Simulation summary

OH-terminated α-cristobalite SiO2(101) with 4.9 single Si-OH groups per nm², band of the rock of CH3 bonded to O (6 modes per cell) at the reacting site after the step Hf-O-H* + Ti(OMe)4 → Hf-O-Ti(OMe)3* + MeOH (earlier: HfCl4 binds at O-H and loses Cl as HCl, then H2O replaces the grafted group's Cl with OH, releasing HCl (three times)), 1.6 nm² cell
functional: DFT-PBEsol
remark: not checked against measurements; the product may have lower forms; rough, from few k-points
infrared intensity (per cell, summed over both in-plane directions): 37 km/mol